Calculated properties

Mn3(BO3)2 [Pnnm] was studied in HSE06 hybrid DFT, where its calculated bandgap energy equals 4.22 eV.
Within r2SCANh, FrSrSb [No. 129] is found to have a calculated bandgap energy of 1.82 eV.
Experimentally, InSe (ε and β) has a band gap of 1.25 eV (298 K, direct, approximate). Within HSE06 hybrid DFT, InSe (indium monoselenide) [No. 139] is found to have a calculated bandgap energy of 0.13 eV.
SrCN2 [I4/mcm] was studied in HSE06 hybrid DFT, where its calculated bandgap energy equals 4.26 eV.
Within HSE06 hybrid DFT, AgAsF6 (silver hexafluoroarsenate) [No. 148] is found to have a calculated bandgap energy of 4.49 eV.
Within r2SCAN meta-GGA, Ti3GaB2 [No. 47] is found to have a calculated bandgap energy of 0.00 eV.
Within DD-r2SCANH with spin-orbit coupling, RbNaCu6S4 [No. 164] is found to have a calculated bandgap energy of 2.53 eV.
Cs3PdSb [No. 63] was studied in HSE06 hybrid DFT, where its calculated bandgap energy equals 0.18 eV.